* a free-standing (011) film of 8 cation layers cut from polar orthorhombic (Pca21) HfO2, polar axis c, with 4 H2O taken up on each face and 1 × (H⁺ taken off on the positive face and H⁺ added on the negative face) per 37 Å² cell: r²SCAN+rVV10 (remark: not checked against measurements) mean bond length in cation plane 7 from the P+ surface 2.133 Å, mean bond length in cation plane 8 from the P+ surface 2.121 Å
* amorphous InGaZnO₄, Ga atom (neighbours O at 1.86, 1.90 and 1.90 Å; H at 1.54 Å; nearest metal Ga at 3.16 Å; 1.54 Å from the defect) at an O vacancy holding one H (charge -1; as H on metal; the missing O was bonded to 1 In and 2 Ga; nearest metals Ga at 1.5 Å, Zn at 1.6 Å, Zn at 2.3 Å, Ga at 2.5 Å and Ga at 3.0 Å): r²SCAN ΔSCF (remark: not checked against measurements; a learned potential made the glass; metals trap two of the electrons, and in HSE06 such forms are almost never as stable as charge +1; without the cell's charged background, about 0.2 eV higher per unit of positive charge) Ga 2p binding energy relative to the average for gallium in the defect-free film 0.16 eV
* gas-phase reaction PtF4 → PtF3 + F: PBE0-D3(BJ) (remark: spin-orbit coupling is treated only roughly) r(Pt-F), leaving ligand, reactant geometry 1.865 Å, total Wiberg-Mayer bond index to the leaving ligand 0.60, inverse compliance constant of the breaking bond 465 N/m, Σq_Bader over the atoms of the leaving ligand, reactant state -0.52 e, vertical electronic dissociation energy (unrelaxed fragments) 303 kJ/mol
* amorphous oxide of In and Ga in the atomic ratio 2:1, In atom (neighbours O at 2.05, 2.08, 2.15, 2.17 and 2.25 Å; nearest metal Ga at 3.01 Å; 2.56 Å from the defect) at interstitial H (charge +1; as a hydroxyl; nearest metals In at 2.5 Å, In at 2.6 Å, Ga at 2.6 Å, In at 2.6 Å and In at 2.7 Å): r²SCAN ΔSCF (remark: not checked against measurements; a learned potential made the glass; without the cell's charged background, about 0.2 eV higher per unit of positive charge) In 3d binding energy relative to the average for indium in the defect-free film 0.33 eV
* alpha-GaN, complex formed by an Al atom occupying a Ga lattice site and a Ga-site vacancy, charge -1, spin 1, about C1 symmetry, nucleus: N with 3 Ga at 1.92 to 1.93 Å, with the most spin, mean of 2 alike: r²SCAN on HSE06 geometries (remark: in a test radical the isotropic part was over 25% off the all-electron value) isotropic ¹⁴N hfcc 29.8 MHz, ¹⁴N dipolar HFCC A_dip (A∥ = A_iso + 2A_dip) 18.0 MHz
* the gas-phase ligand exchange MoF5 + Al(CH3)2Cl → MoClF4 + Al(CH3)2F: ωB97M-V//ωB97X-D3(BJ) (remark: not checked against measurements) enthalpy change from reactants to products at 298 K -23.2 kJ/mol, free enthalpy of reaction Δ_rG at 100 °C and 1 bar -21.9 kJ/mol, free enthalpy of reaction Δ_rG at 200 °C and 1 bar -21.9 kJ/mol, free enthalpy of reaction Δ_rG at 300 °C and 1 bar -22.0 kJ/mol, free enthalpy of reaction Δ_rG at 400 °C and 1 bar -22.1 kJ/mol
* α-cristobalite SiO₂(101) with 4.9 Q³ silanols/nm², O atom (in C9H17HfN2O3; bonded to 2 O) of the adsorbed product of the step O-Hf(C5H5)(NMe2)2* + O3 → O-Hf(NMe2)2(C5H5O3)* (earlier: HfCp(NMe2)3 binds at O-H and loses NMe2 as HNMe2), coverage 0.61 per nm²: PBEsol ΔSCF on r²SCAN+rVV10 geometries (remark: not checked against measurements; the product may have lower forms; less sure, as electrons probably drifted into a level that the hole pulls down) core-level O 1s binding-energy shift (relative to O bonded to 2 O in gaseous O3) -7.29 eV
* SiF₂I* ⟶ SiFI* + F* at the Si-terminated (011) facet of PtSi (lattice constants b < a < c): r²SCAN+rVV10//rev-vdW-DF2 (remark: the same calculation in rev-vdW-DF2 missed its lab check) forward activation barrier from the adsorbed reactant 0.65 eV
* free-standing wurtzite (P6_3mc) AlN(10-10) slab with 6 cation layers, 3×2 cell, bare: one-shot HSE06 on r²SCAN+rVV10 orbitals and geometries (remark: not checked against measurements) E_surf (mean of both faces) 2.36 J/m2, formation energy E_f with respect to bulk wurtzite (P63mc) 378.9 meV per cation
* the gas-phase dissociation Ru(MeCp)⁺ → Ru + MeCp⁺: ωB97M-V//ωB97X-D3(BJ) (remark: not checked against measurements; an atom's spin-orbit lowering may be too small; a ground state's spin is unsure) dissociation energy at 0 K 5.70 eV
* SiO₂ on Si₀.₅Ge₀.₅(001) biaxially strained to the Si lattice constant, Ge atom (bonded to 2 Si at 2.38 Å and 2 Ge at 2.41 to 2.42 Å; 9.0 Å into the Si0.5Ge0.5 from the interface) in a stack: r²SCAN ΔSCF on HSE06 geometries (remark: atoms' shifts narrowly missed their lab check; one small model of the interface; the alloy is an ordered stand-in) Ge 2p CLS vs. mean BE inside Si₀.₅Ge₀.₅ -0.01 eV
* hexagonal CdS, Ru atom occupying a Cd lattice site: DD-RSH-CAM (remark: a charge may not be stable) emission linewidth at 300 K for electron capture by the +2 charge state 0.42 eV
* gas-phase reaction Y(thd)3 → Y(thd)2 + thd, thd: 2,2,6,6-tetramethyl-3,5-heptanedionato: PBE0-D3(BJ) minimum Y-O distance to the leaving ligand in the reactant 2.231 Å, largest Y-O separation between the centre and the leaving ligand in the reactant 2.239 Å, total Wiberg-Mayer bond index to the leaving ligand 0.87, Σq_Bader over the atoms of the leaving ligand, reactant state -0.78 e, vertical electronic dissociation energy (unrelaxed fragments) 629 kJ/mol
* SiHF-Si + HO₂⁻ reaction (aqueous Si-Si oxidation, Si(100) modeled as an edge of the H-terminated Si10 cage), 3 further explicit waters, etchant at 1 mol/L, multistep oxidation: ωB97M-V/SMD//B3LYP-D4 (remark: this method missed its lab check) Gibbs free energy of activation ΔG‡ at 25 °C for the greatest climb from the reactants or any previously reached minimum 29.0 kJ/mol, base-10 logarithm of the per-bond Eyring rate in s⁻¹ at 25 °C and an etchant concentration of 1 mol L⁻¹ 7.7
* fcc Ir(111) / 1 atomic plane of bcc Mo(110) / fcc Ir(111) junction, listed from the bottom up, matched at 15:14:15 surface cells, strained by up to 1.4%, each crystal's close-packed rows turned from the last one's by 11° then 11°, the two leads twinned: r²SCAN + Landauer transport (remark: this method missed its lab check on sharp joins of pure metals; an idealized interface; a layer is distorted or partly rebuilt) specific resistance 0.870 fΩ m², mean electron reflection probability 62.2 %, specific Landauer conductance (per unit area) 0.7145 ×10¹⁵ S/m²
* Sr₂HfO₄ member of the Ruddlesden-Popper homologous series, (001) film at 0% biaxial strain, space group P42/ncm: GGA-PBEsol (remark: not checked against measurements) lowest non-acoustic phonon frequency at the gamma point (28-atom cell, LO-TO splitting omitted) 46 1/cm, highest Γ-point optical phonon frequency (28-atom cell, without LO-TO splitting) 816 1/cm
* vdW heterojunction of 1L PtSe₂ on 1L GaSe with antiparallel AbbA-CbA stacking order, sites lettered from the bottom, anions in capitals, strained to a common lattice: LDA (remark: not checked against measurements) ΔE vs. AbbA BaC stacking -11.41 meV per unit cell, perpendicular distance between facing atomic planes of neighbouring layers 2.789 Å, Δφ (electrostatic potential in vacuum, above minus below) -268.3 mV, rigid-layer shear (C) mode frequency 19.8 1/cm, rigid-layer LBM frequency 23.8 1/cm
* vacant O site near the interface of SiO₂ on 4H-SiC (0001) and (000-1), 0.9 Å into the amorphous SiO2 from interface 1, the Si face, (0001), of 4H-SiC against SiO2, total charge +1, reaction: Si-H-Si → Si-Si + H on a nearby anion: HSE06 + transition-state theory with a kT/h prefactor (remark: one path at one site in one model; the products have a lower arrangement; not checked against measurements) log10 of the reverse-reaction rate per second with zero-point vibrational energy correction, 125 °C -5.0, log10 of the reverse-reaction rate per second with zero-point vibrational energy correction, 400 °C 2.6
* clean C54-TiSi₂(001) surface, reaction HfCp2Me2 → Hf(C5H5)Me2* + C5H5* (HfCp2Me2 = bis(cyclopentadienyl)dimethylhafnium), 1.57 nm² cell: optB88-vdW//r²SCAN+rVV10 (remark: r2SCAN+rVV10 missed its lab check on barriers; a lower, reacted state exists; other bonds change too; the saddle may be that of another motion; the slab has a lower form) energy barrier with respect to the adsorbed state 0.34 eV
* a free-standing (001) film of 6 cation layers cut from polar orthorhombic (Pca21) ZrO2, polar axis c, with 1 HF taken up on each face per 27 Å² cell, faces named by its polarization as cut: r²SCAN on r²SCAN+rVV10 geometries (remark: not checked against measurements; the film left that phase as it relaxed, and what it became depends on the search) slab energy in excess of the bulk crystal and free HF at 0 K, divided by the total area of both surfaces 0.022 J/m2, ΔE vs. bulk m-phase (P21/c) and free HF at 0 K 56.1 meV per cation
* clean W(110), reaction Hf(NMe2)4 → C8H23HfN4* + H* (by C-H scission; Hf(NMe2)4 = tetrakis(dimethylamido)hafnium) at a full inhibitor layer of bis(dimethylamino)dimethylsilane (bound by SiMe2(NMe2)2 → SiC4H12N* + C2H6N*; 1.3 per nm²), less one molecule per cell,, 1.48 nm² cell, gas at 10 Pa: transition-state theory on optB88-vdW//r²SCAN+rVV10 (remark: not checked against measurements; with estimated vibrations) log10(r_net / s⁻¹) per site at 150 °C, competing reactions neglected 4.1, log10(r_net / s⁻¹) per site at 250 °C, competing reactions neglected 4.1, log10(r_net / s⁻¹) per site at 350 °C, competing reactions neglected 4.0
* acac(ads) + H₂O(ads) → Hacac(ads) + OH(ads) on Ru(0001), Hacac: acetylacetone (enol), acac: acetylacetonate: r²SCAN+rVV10//rev-vdW-DF2 (remark: not checked against measurements) Δ_rE for separately adsorbed species 0.05 eV
* gas-phase dissociative ionization e⁻ + AlMe(NEtMe) → AlMe + NEtMe⁺ (rearranged) + 2 e⁻: CCSD(T)//ωB97X-D3(BJ) (remark: not checked against measurements) thermodynamic threshold energy at 0 K 7.59 eV
* Cl on S's site with added H near the interface of amorphous HfO2 on monolayer MoS2, 1.3 Å into the monolayer MoS2 from interface 1: r²SCAN+rVV10 (remark: one site in one model; not checked against measurements) passivation reaction energy (negative if exothermic) exchanging atoms with H2 molecules (Fermi level at mid-gap of monolayer MoS2) -1.16 eV
* the reaction Ti(CH3CH(CH3)O)4* → Ti(CH3CH(CH3)O)3* + CH3CH(CH3)O* on N/Ti-terminated TiN(100): r²SCAN+rVV10//rev-vdW-DF2 (remark: this method puts whole depositions too far uphill) Δ_rE for separately adsorbed species 1.48 eV
* gaseous B(OEt)3: PBE0-D3(BJ) central-atom-to-ligand B-O distance 1.364 Å, IAO partial charge of the central B atom 0.67 e, net Bader charge on the B center 2.38 e
* clean Ru(0001) vs. SiOCH modelled as methylated a-SiO₂ with 2.8 Si-CH₃/nm² and 1.4 OH/nm², initial uptake of tricarbonyl(2,3-dimethylbutadiene)ruthenium after the inhibitor (dimethylamino)trimethylsilane (100 Pa; a layer with a one-molecule gap in each cell wherever it stays, which leaves SiOCH with none), precursor at 10 Pa: transition-state theory on r²SCAN+rVV10 (no better than guessing on published processes) (remark: this method missed its lab check on sticking probabilities; first steps on ideal surfaces, not a film's selectivity; one patch of a glass that a learned potential made; the slab may have a lower form; this approach missed its lab check on selectivity; uptake on Ru(0001) may be too high; uptake on SiOCH may be too low) base-10 logarithm of the uptake rate on Ru(0001) relative to SiOCH at 150 °C 13.3
* gas-phase fragmentation of the loose ion–neutral complex NHBr₂⁻ to H⁻ + NBr₂: ωB97M-V//ωB97X-D3(BJ) (remark: not checked against measurements) dissociation energy at 0 K 5.02 eV
* Al(CH3)3 adsorbed on Mo(321): rev-vdW-DF2 (remark: this method missed its lab check; some starts fell apart, so it may be short-lived) adsorption energy ΔE_ads (exothermic negative) -2.46 eV, reaction energy of formation from solid aluminum, gaseous CH₄ and gaseous H₂ -0.46 eV
* Si(100)-(2×1), with one F on each dimer atom, etch step (*Si)2(*SiF)Si• + CF4(g) → (*Si)2(*SiF)SiF + CF3(g) (the dangling bond taking F from CF4), 1.18 nm² cell: r²SCAN+rVV10 (remark: this method missed its lab check on barriers; semilocal DFT tends to lower or remove radicals' barriers) reaction barrier with respect to the adsorbed reactant 1.20 eV, energy of the transition state relative to the isolated reactants 0.94 eV, energy barrier of the back reaction from the adsorbed products 1.42 eV, overall activation energy with desorption included, taken as the largest climb from any state to a later one 1.20 eV
* gaseous MoBr3, name: molybdenum tribromide: ωB97M-V//ωB97X-D3(BJ) Mo 4d character of the added electron's orbital in the geometry-optimised anion 63 %, Br 4p character of the added electron's orbital in the geometry-optimised anion 33 %, rms radius of the added electron's orbital at the anion equilibrium geometry 1.9 Å
* ZnO (space group P63mc) doped with 2.6×10²¹ cm⁻³ F (6.25% of the O sublattice), periodic array of neutral dopants, at the undoped r2SCAN lattice, no spin-orbit coupling: HSE06 on r²SCAN geometries (remark: this method missed its lab check) optical effective mass for E ∥ c (pure host, rigid bands, equal electron count) 0.538 m_e, basal-plane (⊥ c) electron conductivity mass of the pristine host under equivalent rigid-band n-type doping 0.557 m_e